Compound & Space group & Case & Functional & Remark & Result \\
\hline
wurtzite AlN & P63mc & Sc on Al's site next to a vacancy of Al, net spin 3 μB at charge 0 and 2 μB at charge -1 & DD-r2SCAN & the spin is unsure; such values missed their lab check & lattice relaxation energy in charge state 0, starting from the relaxed structure of charge state -1 0.69 eV; S (q = 0, from the q = -1 geometry) 14; accepting-mode phonon energy ħΩ for charge state 0, along the 0/-1 configuration coordinate 41 meV; lattice relaxation energy in charge state -1, starting from the relaxed structure of charge state 0 0.84 eV; S (q = -1, from the q = 0 geometry) 17; accepting-mode phonon energy ħΩ for charge state -1, along the 0/-1 configuration coordinate 42 meV \\
NbN & P$\bar{6}$m2 & vacancy-mediated migration of manganese, on N's site, paired with a vacancy of N & DFT-r2SCAN & not checked against measurements; an upper bound; a lower path may be missing; activation energies built on it missed their lab check & E$_{m}$ in the (001) plane 3.42 eV; upper bound on the 3D migration barrier 5.08 eV; E$_{saddle}$,max (solute hops) − E$_{min}$ (solute–vacancy pair) 2.25 eV \\
gas-phase dissociative ionization e⁻ + RhCp(vtms) → Rh(vtms) + Cp⁺ + 2 e⁻ & - & vtms: vinyltrimethylsilane & ωB97M-V//ωB97X-D3(BJ) & not checked against measurements & thermodynamic energy threshold E$_{thr}$ at 0 K 11.80 eV \\
Zr-doped Σ11 (113)[1$\bar{1}$0] symmetric tilt grain boundary in fcc Al & - & one solute atom per 0.93 nm² & RPBE & only its sign in r2SCAN was checked against measurements; may depend on the cell's size & Δ(2γ_int) per solute atom in the Rice-Wang model, solute in the as-cleaved position (negative = embrittling) 1.17 eV \\
Rh(acac)(CO)$_{2}$* → Rh(acac)(CO)* + CO* step on Rh(211) with 5.6 CH$_{3}$ per 100 Å² preadsorbed & - & 1.78 nm² cell, acac: acetylacetonate & r2SCAN+rVV10//rev-vdW-DF2 & the same calculation in rev-vdW-DF2 missed its lab check on clean surfaces' barriers; the slab's lower magnetic state isn't used & forward barrier E$_{a}$,fwd, referenced to the adsorbed reactant 0.21 eV; E$_{TS}$ − E(gas-phase reactant) -2.76 eV; transition-state energy relative to that on the clean surface, both referenced to the gas phase 1.88 eV \\
a-Si$_{2}$N$_{2}$O & - & reaction Si-N + CH3OH → Si-OCH3 + H-N of one molecule with one Si-N bond, at one 1.69 Å bond picked as typical, with the attacked Si bonded to 1 O and 3 N, and the leaving N to 3 Si at angles of 90° and 156° to the bond & r2SCAN on r2SCAN+rVV10 geometries & not checked against measurements; a learned potential made the glass; other bonds change too & energy of the pre-reaction complex relative to the gas-phase molecule and the bare glass 1.99 eV \\
aqueous W–O cleavage reaction between NH$_{2}$OH (reacting at its O site) and WO$_{2}$(OH)-OWO$_{2}$OH (a molecular model of WO$_{3}$) & - & 3 further explicit waters, etchant at 1 mol/L, an alternative to the lowest path found, a path on which the metal first binds the new group & r2SCAN-D4/SMD//B3LYP-D4 & this method missed its lab check; the metal has fewer neighbors than in many solids, so may react far more easily than its film; the metal may hold too few waters; ωB97M-V's barriers on metals are below measured ones; forms with a further bridge, which can be much lower, were left out & effective activation Gibbs energy at 25 °C (maximum rise above the lowest preceding minimum, reactants included) 43.0 kJ mol⁻¹ \\
gaseous Pt(CO)3(py) & - & name: tricarbonyl(pyridine)platinum & B2GP-PLYP-D3(BJ)//ωB97X-D3(BJ) & not checked against measurements & vertical ionization energy 8.35 eV; adiabatic ionization energy 7.21 eV; AEA (anion consists of loosely bound fragments) 1.23 eV; VDE (anion optimizes to a loose complex of fragments) 1.71 eV \\
Ga-Zn-O in the amorphous phase (Ga:Zn at. ratio 1:1) & - & O atom (bonded to 1 Ga and 3 Zn; 3.44 Å from the defect) at interstitial H (charge -1; as a hydroxyl; nearest metals Zn at 2.5 Å, Ga at 2.6 Å, Ga at 2.6 Å, Zn at 2.7 Å and Zn at 2.9 Å) & DFT-r2SCAN & such values missed their lab check; a learned potential made the glass; metals trap two of the electrons & ¹⁷O quadrupole coupling constant (C_Q) -2.76 MHz; asymmetry parameter η of the electric field gradient tensor 0.83 \\
AlTi & P4/mmm & L10 structure, in compression along [100], other stresses relaxed & RPBE & - & σ$_{true}$ (compression positive) at compressive strain ε = 0.8% 0.87 GPa; σ$_{true}$ (compression positive) at compressive strain ε = 2% 1.98 GPa; σ$_{true}$ (compression positive) at compressive strain ε = 4% 3.58 GPa; σ$_{true}$ (compression positive) at compressive strain ε = 6% 5.28 GPa; σ$_{true}$ (compression positive) at compressive strain ε = 8% 6.97 GPa; σ$_{true}$ (compression positive) at compressive strain ε = 10% 8.34 GPa \\
InGaZnO4 & - & recoiling O atom, layered, Ga/Zn-ordered structure, axes b < a < c, bonded to 3 In and 1 Zn, 182-atom cell at 0 K, kicked about 3° off [100], 60° from pointing at a bonded neighbour, on a line that passes 0.9 Å from the In atom 3.9 Å ahead, one trajectory after a recoil of 14.3 eV & r2SCAN molecular dynamics & - & PKA displacement at t = 311.75 fs 3.81 Å \\
Al8SbAs7 & F-43m & Au on Al's site, an ordered alloy, on the 16e site with 3 As + 1 Sb neighbours at a mean 2.49 Å & r2SCAN with HSE06 band edges & a charge may not be stable; a further charge may be stable & lowest stable charge state q -2 e \\
gaseous ZrH(vinyl)3 & - & name: hydridotrivinylzirconium & ωB97M-V//ωB97X-D3(BJ) & not checked against measurements & vertical ionization energy 9.17 eV; adiabatic IP (cation undergoes rearrangement) 5.88 eV; AEA with rearrangement upon electron attachment 0.42 eV; vertical detachment energy of the rearranged negative ion 0.80 eV \\
N vacancy with added Cl near the interface of SiO$_{2}$ on the polar faces of GaN & - & 1.3 Å into the GaN from interface 1, the Ga face, (0001), of GaN against SiO2 & DFT-r2SCAN & one site in one model; the same calculation in HSE06 missed its lab check & +2/+1 CTL relative to the GaN VBM 1.62 eV; +1/0 CTL relative to the GaN VBM 1.97 eV \\
the reaction Al(CH3CH(CH2)CH3)3* → Al(CH3CH(CH2)CH3)2* + CH3CH(CH2)CH3* on Al/Ni-terminated NiAl(110) precovered with 1.8 CH3CH(CH2)CH3 per nm² & - & 1.64 nm² cell & harmonic transition-state theory on r2SCAN+rVV10//rev-vdW-DF2 & the same calculation in rev-vdW-DF2 missed its lab check on clean surfaces' barriers; may be too fast, as any rise to the separated fragments isn't counted & log10 of the reactive sticking coefficient at 300 °C, neglecting site blocking by the layer 0.0 \\
gaseous SiEt(NMe2) & - & name: (dimethylamido)(ethyl)silicon & binary-encounter-Bethe (BEB) theory on G0W0 levels//ωB97X-D3(BJ) & not checked against measurements & peak position of the electron-impact ionization cross section 68 eV \\